Computed values

r2SCAN on r2SCAN+rVV10 geometries run on bare (0001)-oriented ruthenium surface, surface Ru atom (bonded to 9 Ru, and to Ta of the adsorbate; level with the adsorbate-free surface's top heavy atom) beside intact adsorbed TaF5, coverage 0.99 per nm² finished: ground-state Bader charge of Ru = -0.33 e, final-state Bader charge of Ru, including the core-hole charge = -0.58 e